Simulation summary

Compound, System, Functional, Remark, Interatomic Hf-F distance in the activated complex (bond made by the reaction) [angstrom], Interatomic N-H distance in the activated complex (bond made by the reaction) [angstrom], Interatomic O-H distance in the activated complex (bond made by the reaction) [angstrom], "r(F-H) at the TS, bond broken [angstrom]", "r(N-H) at the TS, bond broken [angstrom]", "O-Hf distance at the transition state, a bond that the reaction breaks, shorter of two [angstrom]"
a-HfO2 with 6.7 OH/nm², "etch step *Hf + *OH + HF(g) + NH3(g) → *Hf-F + H2O(g) + NH3(g) (HF turning OH into H2O, with NH3 as the proton's relay), 1.19 nm² surface cell", r²SCAN+rVV10, one patch of a glass that a learned potential made; the saddle covers only a later part of the step, 2.00, 1.03, 1.16, 1.78, 1.35, 2.18